Calculated properties

compound	space group	case	theory	remark	result
vacuum-separated HfO<sub>2</sub> (111) slab containing 6 cation layers and constructed from the monoclinic structure (space group P21/c)	-	clean surfaces, 2 Y substituting for Hf and 1 O vacancy per 49 Å² cell, dopants in the surface cation layer	r2SCAN+rVV10	this method missed its lab check	segregation energy from the film's middle (negative if favorable) -1.099 eV per Y
rutile TiO<sub>2</sub>	P4<sub>2</sub>/mnm, #136	Mo<sub>Ti</sub>, charge -1, spin 3/2, about D2h symmetry, nucleus: Mo with 6 O at 2.05 to 2.06 Å, part of the defect and with the most spin	DD-PBE0 on HSE06 geometries	not checked against measurements	quadrupole coupling eQVzz/h of ⁹⁵Mo -1.93 MHz
bixbyite In2O3	Ia-3	As on O's site, net spin 0 μB at charge +5 and 1 μB at charge +4, in a metastable form at charge +5	r2SCAN	it has rearranged away from the named sites; one charge is never the lowest (negative U); an unsure charge correction	mass-weighted displacement ΔQ between the charge states (+5/+4) 7.41 amu^½ Å; largest displacement of an atom between the charge states (+5/+4) 1.05 Å
amorphous Ga-Zn mixed oxide with a molar Ga-to-Zn ratio of 1:1	-	O atom (neighbours Ga at 1.81 Å (which has 4 O), Zn at 1.98 Å (4 O), Zn at 2.01 Å (4 O); 3.98 Å from the defect) at interstitial H (charge -1; as H on metal; nearest metals Zn at 1.6 Å, Zn at 2.0 Å, Zn at 3.2 Å, Ga at 3.2 Å and Zn at 3.5 Å)	LAK on r2SCAN geometries	such values missed their lab check; a learned potential made the glass; usually not the lowest form at this charge; the sign means little, as η is near 1	quadrupole coupling C_Q of ¹⁷O -5.22 MHz; field-gradient asymmetry η 0.90